First-principles data

PBEsol run on BaSe2 (space group C2/c) (remark: doubtful) finished: average electronic part of the relative permittivity = 10.54, directionally averaged long-wavelength refractive index = 3.247